Simulation summary

- Ga2Al3SbAs4 (I-4m2): LDA electron effective mass 0.07 m₀
- TmCoZn2As3 (Pnma): PBE ΔH_f -0.38 eV/atom
- IrPdSi2 (Pmn21), biaxial ε_∥ = -1.5%, (001) plane: r2SCAN lattice constant a 3.457 angstrom, b-axis length 5.366 angstrom, unit-cell edge length c 6.149 angstrom, density 10.33 g/cm^3, mean nearest-neighbor separation 2.392 angstrom, minimum distance from Ir to its nearest neighbors 2.406 angstrom
- Ti4C3N (Pm-3m): LDA volume per atom 9.5 Å³/atom